Calculated properties

Q: What does r2SCAN+rVV10 give for a shorted capacitor of polar (Pca21) HfO2 (001) between NiSi2(110) electrodes (8 cation planes thick, fluorite-type NiSi2 strained to fit the film, abrupt single-domain model, polarization counted from cubic fluorite, polarized from bottom to top, with one O moved from the film's outermost layer into the electrode at the top interface, one per 79 Å², neutral cell) (remark: not checked against measurements)?
A: The distance from the emptied site to the nearest Si (after relaxation) is 1.57 Å, the distance from the emptied site to the nearest O (after relaxation) is 1.96 Å, the distance from the emptied site to the nearest Ni (after relaxation) is 2.56 Å, the distance from the emptied site to the nearest Hf (after relaxation) is 1.87 Å, the distance from the moved O to the nearest Si (after relaxation) is 1.67 Å and the distance from the moved O to the nearest Ni (after relaxation) is 1.89 Å.